Calculated properties

Q: What does HSE06 give for a pair made of a Ge atom occupying a Zr lattice site and a Nb atom occupying a Zr lattice site in monoclinic O2Zr (charge 0, spin 1/2, about C1 symmetry, nucleus: Nb with 7 O at 1.94 to 2.30 Å, part of the defect, 3.88 Å from the atom with the most spin) (remark: transition-metal guests' couplings missed their lab check; this charge is never the stable one)?
A: The smallest-magnitude principal value of the ⁹³Nb hyperfine tensor is -5.18 MHz, the ⁹³Nb principal hyperfine coupling constant of intermediate magnitude is -10.1 MHz, the largest-magnitude ⁹³Nb A-tensor eigenvalue is -11.1 MHz and the core contribution to the ⁹³Nb Fermi contact term is -0.88 MHz.

Q: What does transition-state theory with Eckart tunneling on CCSD(T)//ωB97X-D3(BJ) give for the vapor-phase conversion of W(CO)5 into WHF(CO)5 via HF oxidative addition (remark: the same calculation in ωB97M-V missed its lab check on rates; may be far slower at low pressure; its basis overbinds saddles with such heavy atoms, so the barrier is probably too low)?
A: The log10(k∞/cm³ molecule⁻¹ s⁻¹) at 100 °C is -21.0, the log10(k∞/cm³ molecule⁻¹ s⁻¹) at 200 °C is -19.3, the log10(k∞/cm³ molecule⁻¹ s⁻¹) at 300 °C is -18.1 and the log10(k∞/cm³ molecule⁻¹ s⁻¹) at 400 °C is -17.2.

Q: What does r²SCAN+rVV10 give for a free-standing ZrO2 slab (parent phase: monoclinic P21/c, orientation: (-111), cation layers: 6) (2×1 cell, bare, doped with 2 Y for Zr and 1 O vacancy per 89 Å² cell, dopants in the outermost cation layer) (remark: not checked against measurements)?
A: The dopant-induced mean bond-vector change of cation layer 1 (layers counted from the face near the dopants) is 0.26 Å, the dopant-induced mean bond-vector change of cation layer 2 (layers counted from the face near the dopants) is 0.07 Å, the dopant-induced mean bond-vector change of cation layer 3 (layers counted from the face near the dopants) is 0.02 Å, the dopant-induced mean bond-vector change of cation layer 4 (layers counted from the face near the dopants) is 0.01 Å, the dopant-induced mean bond-vector change of cation layer 5 (layers counted from the face near the dopants) is 0.00 Å and the dopant-induced mean bond-vector change of cation layer 6 (layers counted from the face near the dopants) is 0.00 Å.

Q: What does r²SCAN on HSE06 geometries give for a pair made of a Sr atom occupying a Hf lattice site and H in an interstitial position in polar orthorhombic HfO2 [Pca21] (charge 0, spin 1/2, about C1 symmetry, nucleus: Sr with 7 O at 2.32 to 2.49 Å and 1 H at 2.41 Å, part of the defect, 2.32 Å from the atom with the most spin) (remark: this charge is never the stable one; the electron may be partly the host's own; the isotropic part lacks core polarization)?
A: The ⁸⁷Sr Fermi contact constant a is -25.6 MHz and the axial hyperfine constant b(⁸⁷Sr) (with A∥ = a + 2b) is -7.19 MHz.

Q: What does PBEsol (partly with r²SCAN force constants) + T-matrix and Boltzmann transport give for a Sb atom occupying a Mg lattice site in MgO [Fm-3m] (charge -1, no free-carrier scattering, 1e20 defects/cm³) (remark: the same calculation in r2SCAN missed its lab check on dopants that give free carriers)?
A: The mean phonon-defect scattering rate at 2 THz (mass perturbation only) is 2.7 ns⁻¹, the mean phonon-defect scattering rate at 3 THz (mass perturbation only) is 39 ns⁻¹, the mean phonon-defect scattering rate at 4 THz (mass perturbation only) is 400 ns⁻¹, the mean phonon-defect scattering rate at 6 THz (mass perturbation only) is 62 ns⁻¹, the mean phonon-defect scattering rate at 8 THz (mass perturbation only) is 26 ns⁻¹ and the mean phonon-defect scattering rate at 12 THz (mass perturbation only) is 20 ns⁻¹.

Q: What does r²SCAN give for an O atom (bonded to 1 In, 1 Ga and 1 Zn; 3.41 Å from the defect) at an O vacancy with one H 2.2 Å away (charge -1; as H on metal; the missing O was bonded to 1 In and 3 Zn; the metals nearest to the vacant site are Zn at 1.5 Å, In at 1.9 Å, Zn at 2.4 Å, Zn at 2.5 Å and Zn at 3.7 Å) in amorphous In-Ga-Zn oxide (In:Ga:Zn = 2:1:2) (remark: not checked against measurements; a learned potential made the glass; metals trap two of the electrons, and in HSE06 such forms are almost never as stable as charge +1; without the cell's charged background, about 0.2 eV higher per unit of positive charge; with the core hole its sign may differ)?
A: The initial-state O 1s core-level shift (CLS) from the mean O binding energy in the defect-free film is 0.02 eV and the change in the atom's initial-state O 1s binding energy on introducing the defect is 0.12 eV.

Q: What does ωB97M-V//r²SCAN+rVV10 give for the reaction Zr(CF3COO)* + 3 F* → ZrF3(CF3COO)(g) at the added Zr atom (originally bonded to 6 F) on β-ZrF4(100) with one added ZrF4 unit (1.54 nm² cell) (remark: not checked against measurements)?
A: The etch product desorption energy is 2.76 eV.

Task: estimate the r²SCAN+rVV10 result for the reaction Si-CH3 + H2S → Si-SH + CH4 of one molecule with one Si-CH3 bond in hydrogenated amorphous silicon-carbon alloy (a-SiC:H) with 42 at.% H (model composition Si40C44H60) (at one 1.89 Å bond picked as typical, with the attacked Si bonded to 4 C, and the leaving C to 3 H and 1 Si at angles of 111°, 111° and 112° to the bond, at the transition state) (remark: the glass is a bond-switching model).
Answer: imaginary frequency (rest of the glass fixed) 129 cm^-1, Si–C distance (attacked atom to leaving atom) 2.42 Å, Si(attacked)–S(molecule) distance 3.92 Å, distance between the S of the molecule and the transferred H 2.21 Å and interatomic distance between the departing C and the migrating H 1.14 Å

Task: estimate the rev-vdW-DF2 result for Si3H8* → SiH3SiH2SiH2* + H* on the Si-terminated TaSi2(10-12) surface with 3.9 N(CH3)2/nm² preadsorbed (1.53 nm² cell) (remark: this method missed its lab check on clean surfaces' barriers; the surface itself rearranges; the layer rearranges into a higher form than its reference, and a lower one may exist; any barrier to entering the layer is left out).
Answer: apparent activation energy relative to the gas-phase reactant 0.00 eV

Task: estimate the r²SCAN result for a single Ni impurity atom in densified SiO2 glass (mean over cells' lowest sites) (remark: not checked against measurements; the glass is a bond-switching model).
Answer: (+1/+2) charge transition level above the VBM 1.97 eV, (0/+1) charge transition level above the VBM 3.67 eV and (-1/0) charge transition level above the VBM 4.78 eV

Q: What does PBEsol give for the band of the scissor of OH2 bonded to Mg (one mode per cell) at the reacting site before the step Mg-O-H* + Hf(NMe2)4 → Mg-O-Hf(NMe2)3* + HNMe2 (earlier: MgCp2 binds at O-H and loses Cp as CpH, then H2O replaces the grafted group's Cp with OH, releasing CpH) on α-cristobalite SiO2(101) with 4.9 single silanols per nm² (1.6 nm² cell) (remark: not checked against measurements; other bonds also changed, which the equation doesn't show)?
A: The surface-normal component of the infrared intensity per cell is 9.7 km/mol.

Q: What does rev-vdW-DF2 give for the dissociation of adsorbed CH3C(CH2)CH3 into adsorbed CH3C(CH)CH3 and H on Ni(111)?
A: The C-H bond length in the transition state (breaking bond) is 1.74 Å, the modulus of the imaginary harmonic frequency of the transition structure on a rigid slab is 776 cm^-1, the q_ads(TS), net Bader charge is -0.32 e and the ZPE(TS) − ZPE(reactant state) is -0.15 eV.

Q: What does optB88-vdW on rev-vdW-DF2 geometries give for an ordered monolayer of the thiol C10H5F17S (R-SH → RS* + H*, R = 1H,1H,2H,2H-perfluorodecyl, H* on a surface anion) on Al2O3(1-102) (α phase, clean surface) (remark: not checked against measurements; a small difference, which magnifies errors)?
A: The energy change per molecule added on taking the packing density from 2.05 to 2.74 per nm² (negative if energy is released) is -2.6 eV and the energy change per molecule added on taking the packing density from 2.74 to 3.08 per nm² (negative if energy is released) is -0.9 eV.

Task: estimate the rev-vdW-DF2 result for CH3CHCH2 on CO-precovered Ir(211) (7.3 CO/nm²) (1.09 nm² cell) (remark: the layer rearranges into a higher form than its reference, and a lower one may exist; the layer has a lower arrangement that the search missed).
Answer: nearest surface Ir distance from adsorbate C 2.12 Å, largest C-H bond length inside the adsorbate 1.11 Å and d_max(C-C) within the adsorbate 1.52 Å

Q: What does HSE06 on r²SCAN geometries give for a Ga atom (bonded to 5 O at 1.85 to 2.06 Å) in a-In–Ga–Zn–O with cation ratio In:Ga:Zn = 1:4:1 (defect-free, quenched sample 7) (remark: such values missed their lab check; a learned potential made the glass)?
A: The quadrupole interaction constant C_Q of the ⁷¹Ga nucleus is -16.3 MHz.

Task: estimate the ωB97X-D3(BJ) result for the gas-phase ligand exchange Mo((CH3)3CN)2(N(CH3)2)2 + SiH2Cl2 → MoH((CH3)3CN)2(N(CH3)2) + SiHCl2N(CH3)2.
Answer: newly formed Mo–H bond distance in product 1 1.72 Å, MBO(Mo–H) for the new bond in the first product 0.90, charge on Mo in the first product from Hirshfeld population analysis 0.65 e, r(Si–N) for the bond formed in the second product 1.69 Å, second-product Mayer bond order for the newly created Si–N bond 1.24 and Hirshfeld charge on Si in the second product 0.37 e